## beta-Ga₂O₃, Au_Ga, charge-neutral, on the Ga(oct) sublattice
hybrid DFT (HSE06) results
distance from Au to O (the 2 nearest O): 1.99 Å
stretching force constant between Au and O (the 2 nearest O): 15.1 eV/Å²
distance from Au to O (the 3rd nearest O): 2.01 Å
stretching force constant between Au and O (the 3rd nearest O): 13.4 eV/Å²
distance from Au to O (the 4th nearest O): 2.03 Å
stretching force constant between Au and O (the 4th nearest O): 12.0 eV/Å²